reaction NiCp(NO)* → Ni(Cp)* + NO* on Al-terminated NiAl(100) by r2SCAN+rVV10//rev-vdW-DF2 (remark: the same calculation in rev-vdW-DF2 missed its lab check; an adsorbate's ring lies on the surface, and has nearly left its metal; it probably has a faster way to split; no saddle, as the path falls straight to the products) -> energy barrier of the proposed pathway from the adsorbed reactant 0.17 eV